| formula | symmetry | case | functional | surface energy [J/m2] |
|---|---|---|---|---|
| CaB2C6 | P6/mmm, #191 | (0001) surface | r2SCAN | 0.84 |
| half-Heusler MgCuSb | - | (210) surface | r2SCAN | 0.88 |
| Tl3S2 | Pm | (10-1) surface | r2SCAN+rVV10 | 0.29 |
| MgCoNi | Amm2 | (011) surface | r2SCAN+rVV10 | 1.82 |